Calculated properties

When Sc3FeS6 in R-3, no. 148 (non-spin-polarized) is calculated with GGA-PBEsol, the length of lattice vector a is 10.21 Å, the cell parameter along the c axis is 12.58 Å, the mass density is 3.364 g cm⁻³ and the average nearest-neighbour interatomic distance is 2.348 Å.